*SiHI → *SiI + *H on the Si/Ti-terminated Ti5Si3(0001) facet
functional: harmonic transition-state theory on RPBE//rev-vdW-DF2
remark: the program warned about an electronic state
200 °C forward rate constant, log10(k/s⁻¹): 3.3
300 °C forward rate constant, log10(k/s⁻¹): 5.0
400 °C forward rate constant, log10(k/s⁻¹): 6.3
300 °C reverse rate constant per site at unit coverages, log10(k/s⁻¹): 0.2

Si dangling bond (backed by three N) near the SiO2/Si3N4 interface, 6.8 Å into the amorphous Si3N4 from interface 1, total charge 0, reaction: Si-H → bare Si + H on a nearby anion
functional: HISS + transition-state theory with a kT/h prefactor
remark: one path at one site in one model; not checked against measurements
log10 of the zero-point-energy-corrected forward reaction frequency in Hz (s⁻¹) at 125 °C: -23.0
log10 of the zero-point-energy-corrected forward reaction frequency in Hz (s⁻¹) at 400 °C: -8.1
log10 of the backward rate constant in s⁻¹, including ZPE correction, at 125 °C: 3.7
log10 of the backward rate constant in s⁻¹, including ZPE correction, at 400 °C: 7.7

gaseous Pt(OH)(Me-amd), name: (N,N'-dimethylacetamidinato)(hydroxo)platinum
functional: binary-encounter-Bethe (BEB) theory on Hartree-Fock orbitals with an ωB97M-V threshold
remark: not checked against measurements
maximum total electron-impact ionization cross section: 21.5 Å²
electron energy at which the ionization cross section peaks: 80 eV

the gas-phase dissociative electron attachment e⁻ + Pt(MeCp)HMe2 → Pt(MeCp)Me2⁻ + H
functional: r2SCAN-D4//ωB97X-D3(BJ)
remark: not checked against measurements
minimum energy thermochemically required for the reaction at 0 K: 1.32 eV

chlorine substituting for oxygen in amorphous indium gallium zinc oxide (In:Ga:Zn = 4:2:3), at an O site originally bonded to In at 2.05 Å, In at 2.10 Å, In at 2.11 Å
functional: HISS
remark: a learned potential made the glass; not checked against measurements; one site in one model; includes a lasting rearrangement of the glass
O-vacancy filling reaction energy vs. ½Cl2 (q_empty = 0, q_filled = +1, EF at CBM, favorable below zero): -1.54 eV
O-vacancy filling reaction energy vs. ½Cl2 (q_empty = +2, q_filled = +1, EF at CBM, favorable below zero): -2.86 eV

α-quartz SiO2, zirconium dopant on a silicon site complexed with an oxygen self-interstitial, charge +1, spin 1/2, about C1 symmetry, nucleus: Si with 4 O at 1.59 to 1.71 Å, 2.52 Å from the atom with the most spin
functional: DFT-HSE06
spin density integrated over the atom's Voronoi cell: 0.004 electrons
net s-electron spin within the atom's projector augmented-wave sphere: -0.001 electrons
d-orbital spin population in the atom's PAW sphere: 0.003 electrons

m-ZrO2, chlorine dopant on an oxygen site complexed with a niobium dopant on a zirconium site, charge 0, spin 1, on the O site with 3 Zr at a mean 2.09 Å, about C1 symmetry, nucleus: Cl with 1 Nb at 2.36 Å, 2 Zr at 2.44 to 2.62 Å and 3 O at 2.65 to 2.71 Å, part of the defect, 2.36 Å from the atom with the most spin
functional: PBEsol on HSE06 geometries
remark: the isotropic part lacks core polarization; in a test radical the isotropic part was over 25% off the all-electron value
Fermi contact term for ³⁵Cl: -1.79 MHz
axial part b of the chlorine-35 hyperfine interaction (where A∥ = a + 2b): -1.02 MHz

reaction Rh(EtCp)(chd)* → Rh(cyclo[C(CHCH3)CHCHCHCH])(chd)* + H* on Rh(211) precovered with 7.9 O per nm², 1.78 nm² cell, chd: 1,3-cyclohexadiene
functional: harmonic transition-state theory on optB88-vdW//rev-vdW-DF2
remark: the same calculation in rev-vdW-DF2 missed its lab check on clean surfaces' barriers; the layer rearranges into a higher form than its reference, and a lower one may exist; may be too fast, as any rise to the separated fragments isn't counted
log10(reaction probability per collision from the gas) at 300 °C, site blocking by the layer ignored: -0.6

wurtzite AlN alloyed with Y at 33.3% of the cation sites, (0001) film at +3% biaxial strain, one quasi-random Al32Y16N48 cell, uniform polarization reversal through the layered hexagonal structure
functional: r2SCAN+rVV10
remark: this method missed its lab check; real films switch at far lower fields
forward intrinsic coercive field (maximum-slope estimate from the switching path): 19.8 MV/cm
intrinsic coercive field for backward switching, from the steepest slope of the energy path: 20.2 MV/cm

wurtzite GaN in P63mc, Sn on Ga's site next to interstitial N, charge 0, C1 but nearly Cs symmetry, local vibrational mode: the 2nd highest of 4
functional: DFT-r2SCAN
harmonic frequency ω: 791 cm⁻¹
harmonic vibrational frequency with the defect's ¹⁴N replaced by ¹⁵N: 782 cm⁻¹
harmonic frequency with ¹⁵N substituted for ¹⁴N at an N site 1.57 Å from the defect N atom: 780 cm⁻¹

GaAs in F-43m, As on Ga's site at the perfect screw dislocation, Burgers vector 1/2⟨110⟩, line along ⟨110⟩, core structure: glide set, reconstructed with a double period, one defect per 16.0 Å of line
functional: HSE06 on r2SCAN geometries
remark: the same calculation in r2SCAN missed its lab check in Si
binding energy to the dislocation (positive = attractive) for a mid-gap Fermi level, charge state 0 at the core and +1 in the bulk: 1.35 eV
segregation energy to the dislocation for charge state +2, sign chosen so that positive means attraction: 1.29 eV
segregation energy to the dislocation for charge state +1, sign chosen so that positive means attraction: 1.25 eV
segregation energy to the dislocation for charge state 0, sign chosen so that positive means attraction: 1.53 eV

am-Ta2O5 with a surface OH concentration of 4.7 per nm², N atom (in C4H14N2OZr; bonded to H, 2 C and Zr; donating an H bond to O) of the adsorbed product of the step O-Zr(NMe2)3* + H2O → O-Zr(NMe2)2(OH)* + HNMe2 (earlier: Zr(NMe2)4 binds at O-H and loses NMe2 as HNMe2), coverage 0.79 per nm²
functional: HSE06 ΔSCF on r2SCAN+rVV10 geometries
remark: not checked against measurements; one small patch, and a learned potential made the glass; the surface is metastable, as it has a lower form; one NMe2 had taken a further hydrogen beforehand, which the equation doesn't show; the product may have lower forms
N 1s XPS chemical shift referenced to nitrogen bonded to 2 C and Zr in gaseous tetrakis(dimethylamido)zirconium(IV): 1.96 eV

reaction Al(CH3CH(CH2)CH3)3* → Al(CH3CH(CH2)CH3)2* + CH3CH(CH2)CH3* on Al-terminated θ-CuAl2(001) precovered with 7.1 Cl per nm², 1.83 nm² cell
functional: harmonic transition-state theory on r2SCAN+rVV10//rev-vdW-DF2
remark: the same calculation in rev-vdW-DF2 missed its lab check on clean surfaces' barriers; the surface itself rearranges; it may split as it lands; the layer rearranges into a higher form than its reference, and a lower one may exist; may be too fast, as any rise to the separated fragments isn't counted
200 °C forward rate constant, log10(k/s⁻¹): -1.6
300 °C forward rate constant, log10(k/s⁻¹): 0.6
400 °C forward rate constant, log10(k/s⁻¹): 2.2

amorphous HfO2 on amorphous InGaZn4O7, O atom (bonded to 1 Ga at 1.88 Å, 1 In at 2.13 Å and 1 Hf at 2.15 Å; bonded to the added Hf; 3.3 Å into the amorphous InGaZn4O7 from the interface) at Hf on Zn's site with added H (charge +3; 3.5 Å into the amorphous InGaZn4O7 from the interface) in a stack
functional: DFT-HSE06
remark: one small model of the interface; includes a wider rearrangement of the stack
ground-state intrinsic atomic orbital (IAO) charge on the oxygen atom: -0.83 e

aqueous conversion of [Ba(C6H5O2)(H2O)8]⁺ (capped square antiprismatic, singlet, ligand bound by 1 phenolic O, protonated at phenolic O) to [Ba(C6H5O2)(H2O)7]⁺ (dodecahedral, singlet, ligand bound by 1 phenolic O, protonated at phenolic O), balanced by liquid water; ligand, in any protonation state: catecholate
functional: ωB97M-V/SMD//B3LYP-D4 with no outer waters
remark: not checked against measurements
ΔG° at 25 °C: -9.3 kJ mol⁻¹

dissociation of Si2H6* into SiH3SiH2* and H* on the Si-terminated C54 TiSi2(111) surface precovered with 15.4 F atoms/nm², 1.36 nm² cell
functional: harmonic transition-state theory on optB88-vdW//rev-vdW-DF2
remark: the same calculation in rev-vdW-DF2 missed its lab check on clean surfaces' barriers; the layer has a lower arrangement that the search missed; the surface itself rearranges; counts from the reactant's rearranged layer; the top may be too high, as its layer is in a higher form than the reactant's; may include a further rebuilding of the surface
log10(reaction probability per collision from the gas) at 300 °C, site blocking by the layer ignored: -14.4

a Si vacancy with added H near the interface of amorphous SiO2 on amorphous InGaZnO4, 1.8 Å into the amorphous SiO2 from interface 1
functional: DFT-HSE06
remark: one site in one model; shallow levels aren't counted; the passivant doesn't stay bonded at the defect; the defect moves or rebonds away from this site; includes a wider rearrangement of the stack; its depth differs with its charge
equilibrium charge state for EF = E_VBM of a-InGaZnO4: 3 e
stable charge q with the Fermi energy at the amorphous InGaZnO4 conduction-band edge: -3 e

interstitial fluorine just below the silicon-terminated (021) surface of ZrSi2, axes c < a < b, 1.6 F atoms/nm², most stable site 2.58 to 5.16 Å deep
functional: r2SCAN+rVV10 on rescaled rev-vdW-DF2 geometries
remark: the same calculation in rev-vdW-DF2 missed its lab check on pure metals
reaction energy for HF(g) → F(absorbed) + ½ H2(g) (negative if exothermic): 1.36 eV
energy relative to the adsorbed state F*: 2.91 eV

non-crystalline Ga-Zn oxide of metal composition Ga:Zn = 1:5, Zn atom (bonded to 4 O; 3.39 Å from the defect) at interstitial H (charge -1; as a hydroxyl; nearest metals Zn at 2.5 Å, Zn at 2.5 Å, Zn at 2.6 Å, Zn at 2.6 Å and Zn at 2.9 Å)
functional: LAK on r2SCAN geometries
remark: such values missed their lab check; a learned potential made the glass; it may ionize in a larger cell; metals trap two of the electrons, and in HSE06 such forms are almost never as stable as charge +1; includes a lasting rearrangement of the glass
⁶⁷Zn NMR quadrupolar coupling parameter C_Q: 19.0 MHz

O-doped InN (P63mc, 2.78% of N sites substituted, 8.9×10²⁰ cm⁻³), periodic array of neutral dopants, at the undoped r2SCAN lattice, no spin-orbit coupling
functional: HSE06 on r2SCAN geometries
remark: not checked against measurements
doped-to-undoped band velocity ratio at the Fermi surface, corrected for supercell band folding: 1
fraction of spectral weight remaining in the unfolded band at the Fermi surface (FS): 97 %
O band character at EF: 1.7 %
pre-doping band weight on the replaced atom at EF: 1.7 %

monoclinic HfO2 in P21/c, La on Hf's site, charge -1
functional: PBEsol (partly with r2SCAN force constants) + T-matrix
remark: not checked against measurements; the defect's scattering is probably a little low; a charged defect's resonance can depend on the cell's size; the host's anharmonic force constants fit less well than usual
lowest phonon resonance frequency (sharp or broad resonance) in the scattering phase shifts: 6.6 THz

a shorted capacitor of polar (Pca21) HfO2 (001) between Hf(0001) electrodes, 8 cation planes thick, hcp Hf strained to fit the film, abrupt single-domain model, polarization counted from cubic fluorite
functional: RPBE on r2SCAN+rVV10 geometries
remark: the same calculation in r2SCAN+rVV10 missed its lab check; the electrode is strained by up to 5.6%; includes any change in the interface's bonding
switching-induced shift of the electron injection barrier (P away from minus toward the electrode): -0.61 eV

non-crystalline Ga-Zn oxide of metal composition Ga:Zn = 2:1, Ga atom (bonded to 5 O; to 4 O without the defect; 2.43 Å from the defect) at interstitial H (charge +1; as a hydroxyl; nearest metals Ga at 2.4 Å, Zn at 2.5 Å, Zn at 2.6 Å, Ga at 2.7 Å and Ga at 3.0 Å)
functional: DFT-r2SCAN
remark: not checked against measurements; a learned potential made the glass; includes a lasting rearrangement of the glass; without the cell's charged background, about 0.2 eV higher per unit of positive charge; with the core hole its sign may differ
Ga 1s XPS binding energy shift (initial-state approximation) referenced to the mean of all Ga sites in the defect-free film: -0.34 eV
change in the atom's initial-state Ga 1s binding energy on introducing the defect: -0.28 eV

initially bare Cu2O(111) surface at HCl coverage of 2.4 nm⁻², 1.24 nm² cell
functional: r2SCAN+rVV10
remark: a rebuilt layer, which a real surface needn't reach
pre-modification mean Bader charge, lifted surface Cu bonded to 1 added Cl: 0.65 e
⟨q_Bader⟩ after modification, lifted surface Cu bonded to 1 added Cl: 0.53 e